Calculated properties

ordered Ga0.5Al0.5Sb (I-42d, No. 122), conduction-band electrons
functional: HSE06 + spin-orbit coupling
peak relaxation-time-normalized power factor at 300 K with S at least 100 μV K⁻¹ in absolute value: 22 ×10¹⁰ W/(m K² s)

SrCaZnAs2 (Cmc21, No. 36), holes
functional: r²SCAN + spin-orbit coupling
remark: The undoped crystal's own electrons and holes change the coefficient by 10 μV/K or more up to 10¹⁸ per cm³ at 900 K, and the second set's often at heavier doping and lower temperature too. Those values hang on the gap, and on giving electrons and holes the same relaxation time. r2SCAN usually makes a gap too narrow. HSE06 gives these bands a gap of 1.24 eV
Seebeck coefficient at 600 K and a carrier concentration of 1e+18 cm⁻³: 533 μV K⁻¹
Seebeck coefficient at 600 K and a carrier concentration of 1e+19 cm⁻³: 339 μV K⁻¹
Seebeck coefficient at 600 K and a carrier concentration of 1e+20 cm⁻³: 171 μV K⁻¹
Seebeck coefficient at 600 K and a carrier concentration of 1e+21 cm⁻³: 68 μV K⁻¹

chromium (Cr) (Pm-3n, No. 223), at 300 kelvin
functional: r²SCAN
third- to second-order force ratio F_3/F_2 in percent at classical thermal displacements: 9
4ph percentage of the scattering rate of heat-carrying modes: 8
coherence contribution to lattice thermal conductivity in percent: 1

SrRuTaO6 (P312, No. 149)
functional: HSE06
optical permittivity ε_opt: 4.43
optical refractive index: 2.11
birefringence magnitude: 0.475
electronic zero-frequency reflectivity R(0): 0.127
electronic polarizability: 16.2 Å³ per formula unit

praseodymium oxyiodide (PrOI) (P4/nmm, No. 129), holes
functional: HSE06
Seebeck coefficient at 900 K and a carrier concentration of 1e+18 cm⁻³: 787 μV K⁻¹
Seebeck coefficient at 900 K and a carrier concentration of 1e+19 cm⁻³: 588 μV K⁻¹
Seebeck coefficient at 900 K and a carrier concentration of 1e+20 cm⁻³: 391 μV K⁻¹
Seebeck coefficient at 900 K and a carrier concentration of 1e+21 cm⁻³: 202 μV K⁻¹

ScNbNi2Sn2 (R3m, No. 160), holes
functional: r²SCAN + spin-orbit coupling
remark: The undoped crystal's own electrons and holes change the coefficient by 10 μV/K or more up to 10¹⁹ per cm³ at 600 K and up to 10²⁰ at 900 K, and the second set's often at heavier doping and lower temperature too. Those values, of which some even have their sign reversed, hang on the gap, and on giving electrons and holes the same relaxation time. HSE06 gives these bands a gap of 0.60 eV
Seebeck coefficient at 300 K and a carrier concentration of 1e+18 cm⁻³: 601 μV K⁻¹
Seebeck coefficient at 300 K and a carrier concentration of 1e+19 cm⁻³: 405 μV K⁻¹
Seebeck coefficient at 300 K and a carrier concentration of 1e+20 cm⁻³: 225 μV K⁻¹
Seebeck coefficient at 300 K and a carrier concentration of 1e+21 cm⁻³: 81 μV K⁻¹

SiAsSe (Pnna, No. 52), at 300 kelvin
functional: r²SCAN+rVV10
median heat-carrier speed in the most thermally conductive direction: 2.1 km s⁻¹
median τ of heat-carrying phonons along the κ_max direction: 31 ps

Ag3NbSe4 (P-43m, No. 215)
functional: r²SCAN
remark: signs depend on the cell's orientation
NLO coefficient d14: -3.98 pm/V